| Crystal | Case | Theory | Remark | Shortest nonbonded distance from adsorbate Ru to surface H [Å] | Largest change in Ru-C bond length on adsorption [Å] |
|---|---|---|---|---|---|
| RuCp2 adsorbed on amorphous InGaZnO4 with 6.9 OH per nm² | coverage 0.86 per nm², intact | r2SCAN+rVV10 | one small patch, and a learned potential made the glass; the surface is metastable, as it has a lower form | 2.58 | 0.019 |